Simulation summary

PBEsol gives the (110) face of orthorhombic Cu$_2$GeTe$_4$Tl$_2$ (Fmm2, orthorhombic) (t$_{film}$ = 8.3 Å) an IP of 4.92 eV.
HISS predicts that the (100) face of tetragonal CdCl$_2$F$_2$Rb$_2$ (I4/mmm, tetragonal) (t$_{film}$ = 9.1 Å) has an IP of 7.63 eV.
PBEsol+D3 predicts that the (001) face of orthorhombic CsGaHg$_2$Te$_4$ (I222, orthorhombic) (t$_{film}$ = 4.7 Å) has an IP of 5.13 eV.
HSE06 predicts that the (110) facet of Sr2HgAsSb (Cmc2_1) (thickness t = 8.8 Å) has an IP of 3.14 eV.
r2SCAN gives the (10-10) face of hexagonal cadmium telluride (t$_{film}$ = 4.0 Å) an IP of 5.56 eV. Experimentally, CdTe (F-43m) has an ionisation energy of 5.78 eV.
SOGGA predicts that an isolated sheet of HMnCl3 (P-1) (1-layer slab) (remark: not the ground state) has an IP of 5.84 eV.
mTASK predicts that the (010) surface of RbHg2InTe4 (I222) (8.8 Å film) has an IP of 5.78 eV.
PBEsol gives the (010) surface of Ga3PAs2 (Cc) (17.8 Å film) an IP of 5.00 eV.
HSE06+D3(BJ) predicts that a 2D sheet of monoclinic In$_2$SSe$_2$ (C2/m, monoclinic) (1L) has an IP of 6.72 eV.
HSE12s predicts that the (110) face of tetragonal CdSn$_4$Te$_5$ (I4, tetragonal) (t$_{film}$ = 20.9 Å) (remark: doubtful: this k-mesh is coarse for a metal) has an IP of 4.48 eV.
HISS predicts that a sheet of WSSe (Pm) (2 layers) (remark: doubtful) has an IP of 5.70 eV.
r2SCAN predicts that the (11-20) face of trigonal lanthanum lutetium oxide (LaLuO$_3$) (P3m1, trigonal) (t$_{film}$ = 7.5 Å) has an IP of 4.29 eV.
r2SCAN predicts that the (11-20) face of hexagonal BrHOSr (P6$_3$mc, hexagonal) (t$_{film}$ = 10.4 Å) has an IP of 6.26 eV.
HSE06+D3(BJ) gives a sheet of BiSbSeTe2 (Cm) (1 layer) an IP of 5.39 eV.
PBEsol gives the (010) face of orthorhombic Cl$_3$HgTl (Pnma, orthorhombic) (t$_{film}$ = 6.4 Å) an IP of 6.85 eV.
HSE06 predicts that the (100) face of orthorhombic Cd$_2$MgS$_3$ (Cmc2$_1$, orthorhombic) (t$_{film}$ = 18.4 Å) has an IP of 6.95 eV.
rev-vdW-DF2 predicts that the (001) face of monoclinic AsNaS$_2$ (C2/c, monoclinic) (t$_{film}$ = 11.0 Å) has an IP of 5.29 eV.
HSEsol gives the (100) face of orthorhombic Ba$_2$CdSb$_2$ (Cmc2$_1$, orthorhombic) (t$_{film}$ = 9.7 Å) an IP of 3.83 eV.
LDA predicts that the (11-20) face of ilmenite-type zinc metastannate (R-3, rhombohedral) (t$_{film}$ = 8.0 Å) has an IP of 7.35 eV.
SCAN+rVV10 gives the (110) face of triclinic I$_2$PdSe (P-1, triclinic) (t$_{film}$ = 10.7 Å) an IP of 5.94 eV.
rev-vdW-DF2 predicts that the (110) face of orthorhombic HMgN (Ama2, orthorhombic) (t$_{film}$ = 8.8 Å) has an IP of 4.76 eV.
r2SCAN gives the (010) surface of Cd3Se2Te (Imm2) (13.2 Å film) an IP of 5.63 eV.
r2SCAN+D3(BJ) gives a 2D sheet of rhombohedral BiSbSe$_2$Te (R3m, rhombohedral) (2 layers thick) an IP of 5.62 eV.
HSE06@PBE predicts that the (001) face of theta-aluminum oxide (t$_{film}$ = 10.9 Å) has an IP of 7.89 eV.
r2SCAN gives the (11-20) face of trigonal CsSb$_2$TlZn$_2$ (P-3m1, trigonal) (t$_{film}$ = 11.3 Å) an IP of 3.73 eV.
r2SCAN predicts that the (100) face of tetragonal KLaNaNbO$_5$ (P4/nmm, tetragonal) (t$_{film}$ = 5.8 Å) has an IP of 5.34 eV.
r2SCAN+D3(BJ) predicts that a 2D sheet of monoclinic Br$_2$CdI$_2$Pb (C2/m, monoclinic) (3 layers thick) has an IP of 6.68 eV.
r2SCAN gives the (110) surface of Ag2SnTe3 (Cmc21) (6.7 Å film) an IP of 5.28 eV.
vdW-DF2 gives the (001) surface of orthorhombic CaZrO3 (Pnma) (5.6 Å film) an IP of 5.69 eV.
PBEsol gives the (11-20) face of trigonal BiCdCl$_6$K (P312, trigonal) (t$_{film}$ = 10.4 Å) an IP of 7.18 eV.
HSE06 predicts that the (100) face of orthorhombic Mg$_2$S$_4$SeZn$_3$ (Imm2, orthorhombic) (t$_{film}$ = 7.8 Å) has an IP of 6.67 eV.
HSE06 gives a 2D sheet of hexagonal germanium diiodide (GeI$_2$) (P6$_3$mc, hexagonal) (4 layers thick) an IP of 6.20 eV.